Calculated properties

At the AMSET (on r2SCAN's bands) level, SrSiO3 (space group P-1) shows a μ_e in the photodiode of 22.3 cm² V⁻¹ s⁻¹ and a hole drift mobility in the photodiode of 1.2 cm² V⁻¹ s⁻¹.

According to r²SCAN, the (310) surface of Mg3Se2S (space group Cmc21) has a surface energy per unit area of 0.54 J m⁻².